First-principles data

| Crystal | Space group | Theory | Result |
|---|---|---|---|
| Ca2TaWO6 | P21/m | r2SCAN+U shifted to the HSE06 gap | refractive index extrapolated to infinite wavelength 2.37; electronic part of the relative permittivity (ε_el) 5.63; RI at 589 nm 2.70; optical birefringence (λ → ∞) 0.226; double refraction for 589 nm light 0.391; direct absorption onset at α = 1 μm⁻¹ 1.81 eV |
| Ni2CuCaBa2F14 | Cc, no. 9 | r2SCAN+U shifted to the HSE06 gap | refractive index extrapolated to infinite wavelength 1.95; electronic part of the relative permittivity (ε_el) 3.79; RI at 589 nm 1.54; optical birefringence (λ → ∞) 0.349; double refraction for 589 nm light 0.407; direct absorption onset at α = 1 μm⁻¹ 1.31 eV |
| (NO2)BF4 | P21/c | r2SCAN+rVV10 shifted to the HSE06 gap | refractive index extrapolated to infinite wavelength 1.46; electronic part of the relative permittivity (ε_el) 2.14; RI at 589 nm 1.47; optical birefringence (λ → ∞) 0.281; double refraction for 589 nm light 0.293; Abbe value 60 |
| PdCo2K2Se4 | Fmmm, no. 69 | r2SCAN shifted to the HSE06 gap | refractive index extrapolated to infinite wavelength 2.73; electronic part of the relative permittivity (ε_el) 7.44; RI at 589 nm 3.50; optical birefringence (λ → ∞) 0.234; double refraction for 589 nm light 1.258; direct absorption onset at α = 1 μm⁻¹ 1.79 eV |
| TaAm3O6 | P21/c, no. 14 | r2SCAN shifted to the HSE06 gap | refractive index extrapolated to infinite wavelength 3.30; electronic part of the relative permittivity (ε_el) 10.9; RI at 589 nm 2.73; optical birefringence (λ → ∞) 0.698; double refraction for 589 nm light 0.682; direct absorption onset at α = 1 μm⁻¹ 0.96 eV |
| C10H4I2O3 | P-1 | r2SCAN+rVV10 shifted to the HSE06 gap | refractive index extrapolated to infinite wavelength 2.00; electronic part of the relative permittivity (ε_el) 3.99; RI at 589 nm 2.10; optical birefringence (λ → ∞) 0.495; double refraction for 589 nm light 0.574; Abbe value 11 |
| CuBaF5 | Imma, no. 74 | r2SCAN shifted to the HSE06 gap | refractive index extrapolated to infinite wavelength 1.65; electronic part of the relative permittivity (ε_el) 2.73; RI at 589 nm 1.70; optical birefringence (λ → ∞) 0.106; double refraction for 589 nm light 0.140; Abbe value 16 |
| TlN2F | Cm, no. 8 | r2SCAN+rVV10 shifted to the HSE06 gap | refractive index extrapolated to infinite wavelength 1.72; electronic part of the relative permittivity (ε_el) 2.95; RI at 589 nm 1.77; optical birefringence (λ → ∞) 0.146; double refraction for 589 nm light 0.167; Abbe value 19 |
| C16H18O2 | C2/c, no. 15 | r2SCAN+rVV10 shifted to the HSE06 gap | refractive index extrapolated to infinite wavelength 1.72; electronic part of the relative permittivity (ε_el) 2.96; RI at 589 nm 1.76; optical birefringence (λ → ∞) 0.265; double refraction for 589 nm light 0.296; Abbe value 25 |
| C11H21N3 | Cc, no. 9 | r2SCAN+rVV10 shifted to the HSE06 gap | refractive index extrapolated to infinite wavelength 1.65; electronic part of the relative permittivity (ε_el) 2.71; RI at 589 nm 1.67; optical birefringence (λ → ∞) 0.080; double refraction for 589 nm light 0.087; Abbe value 37 |
| C34H32N2O4 | P-1 | r2SCAN+rVV10 shifted to the HSE06 gap | refractive index extrapolated to infinite wavelength 1.92; electronic part of the relative permittivity (ε_el) 3.68; RI at 589 nm 2.07; optical birefringence (λ → ∞) 0.595; double refraction for 589 nm light 0.765; direct absorption onset at α = 1 μm⁻¹ 2.54 eV |
| HfCuBiS4 | Imma, no. 74 | r2SCAN shifted to the HSE06 gap | refractive index extrapolated to infinite wavelength 3.11; electronic part of the relative permittivity (ε_el) 9.65; RI at 589 nm 3.57; optical birefringence (λ → ∞) 0.066; double refraction for 589 nm light 0.402; direct absorption onset at α = 1 μm⁻¹ 1.61 eV |
| PaPtNaSe3 | Cmcm, no. 63 | r2SCAN shifted to the HSE06 gap | refractive index extrapolated to infinite wavelength 3.06; electronic part of the relative permittivity (ε_el) 9.37; RI at 589 nm 3.91; optical birefringence (λ → ∞) 0.565; double refraction for 589 nm light 1.796; direct absorption onset at α = 1 μm⁻¹ 1.44 eV |
| C14H8N2O8 | P-1, no. 2 | r2SCAN+rVV10 shifted to the HSE06 gap | refractive index extrapolated to infinite wavelength 1.79; electronic part of the relative permittivity (ε_el) 3.22; RI at 589 nm 1.85; optical birefringence (λ → ∞) 0.417; double refraction for 589 nm light 0.476; Abbe value 18 |
| VBa2O2F5 | P-1, no. 2 | r2SCAN shifted to the HSE06 gap | refractive index extrapolated to infinite wavelength 1.69; electronic part of the relative permittivity (ε_el) 2.86; RI at 589 nm 1.72; optical birefringence (λ → ∞) 0.178; double refraction for 589 nm light 0.198; Abbe value 39 |
| CdThMo3O12 | P63/m | r2SCAN shifted to the HSE06 gap | refractive index extrapolated to infinite wavelength 2.00; electronic part of the relative permittivity (ε_el) 4.02; RI at 589 nm 2.05; optical birefringence (λ → ∞) 0.026; double refraction for 589 nm light 0.028; Abbe value 29 |